crystal  symmetry  method  result
Bi2InO4Br  P4/mmm, No. 123  r2SCAN shifted to the HSE06 gap  static index of refraction (electronic only) 2.29; high-frequency dielectric constant ε∞ 5.24; real part of the complex refractive index at 589 nm 2.38; Δn(λ → ∞) 0.081; refractive-index anisotropy at 589 nm 0.085; energy at which direct absorption first reaches 1 per micrometre 3.18 eV
Tl2NiPdCl6  Fm-3m, No. 225  r2SCAN+U shifted to the HSE06 gap  static index of refraction (electronic only) 2.26; high-frequency dielectric constant ε∞ 5.10; real part of the complex refractive index at 589 nm 2.47; energy at which direct absorption first reaches 1 per micrometre 2.37 eV; calculated absorption onset relative to the band gap 0.75 eV; energy at which direct absorption first reaches 10 per micrometre 3.00 eV
Na2ThBr6  Pnnm, No. 58  r2SCAN+rVV10 shifted to the HSE06 gap  static index of refraction (electronic only) 1.78; high-frequency dielectric constant ε∞ 3.15; real part of the complex refractive index at 589 nm 1.81; Δn(λ → ∞) 0.021; refractive-index anisotropy at 589 nm 0.022; Abbe number (νd) 32
KCoS2  P-3m1, No. 164  r2SCAN shifted to the HSE06 gap  static index of refraction (electronic only) 2.71; high-frequency dielectric constant ε∞ 7.33; real part of the complex refractive index at 589 nm 3.04; Δn(λ → ∞) 0.486; refractive-index anisotropy at 589 nm 0.709; energy at which direct absorption first reaches 1 per micrometre 2.79 eV
V2(PO4)(P2O7)  P-1, No. 2  r2SCAN+U shifted to the HSE06 gap  static index of refraction (electronic only) 2.03; high-frequency dielectric constant ε∞ 4.11; real part of the complex refractive index at 589 nm 1.24; Δn(λ → ∞) 0.392; refractive-index anisotropy at 589 nm 0.840; energy at which direct absorption first reaches 1 per micrometre 1.42 eV
Sr5Ga2P6  Pbam  r2SCAN+rVV10 shifted to the HSE06 gap  static index of refraction (electronic only) 2.98; high-frequency dielectric constant ε∞ 8.86; real part of the complex refractive index at 589 nm 3.55; Δn(λ → ∞) 0.153; refractive-index anisotropy at 589 nm 0.037; energy at which direct absorption first reaches 1 per micrometre 1.53 eV
C6H8Br2O2S  P-1, No. 2  r2SCAN+rVV10 shifted to the HSE06 gap  static index of refraction (electronic only) 1.76; high-frequency dielectric constant ε∞ 3.09; real part of the complex refractive index at 589 nm 1.80; Δn(λ → ∞) 0.206; refractive-index anisotropy at 589 nm 0.248; Abbe number (νd) 26
C18H14N2O4Zn  C2/c, No. 15  r2SCAN+rVV10 shifted to the HSE06 gap  static index of refraction (electronic only) 1.71; high-frequency dielectric constant ε∞ 2.92; real part of the complex refractive index at 589 nm 1.75; Δn(λ → ∞) 0.239; refractive-index anisotropy at 589 nm 0.264; Abbe number (νd) 27
Li2GeV2SiO10  Pm  r2SCAN shifted to the HSE06 gap  static index of refraction (electronic only) 1.94; high-frequency dielectric constant ε∞ 3.75; real part of the complex refractive index at 589 nm 1.99; Δn(λ → ∞) 0.090; refractive-index anisotropy at 589 nm 0.115; Abbe number (νd) 22
La3AgO6  P2/m, No. 10  r2SCAN shifted to the HSE06 gap  static index of refraction (electronic only) 2.22; high-frequency dielectric constant ε∞ 4.94; real part of the complex refractive index at 589 nm 2.35; Δn(λ → ∞) 0.340; refractive-index anisotropy at 589 nm 0.460; energy at which direct absorption first reaches 1 per micrometre 2.80 eV
C18H18Cl2N2O2  P-1, No. 2  r2SCAN+rVV10 shifted to the HSE06 gap  static index of refraction (electronic only) 1.80; high-frequency dielectric constant ε∞ 3.25; real part of the complex refractive index at 589 nm 1.86; Δn(λ → ∞) 0.289; refractive-index anisotropy at 589 nm 0.322; Abbe number (νd) 21
TlMn2SbCl8  C2/m  r2SCAN+U+rVV10 shifted to the HSE06 gap  static index of refraction (electronic only) 1.98; high-frequency dielectric constant ε∞ 3.92; real part of the complex refractive index at 589 nm 2.06; Δn(λ → ∞) 0.057; refractive-index anisotropy at 589 nm 0.052; Abbe number (νd) 15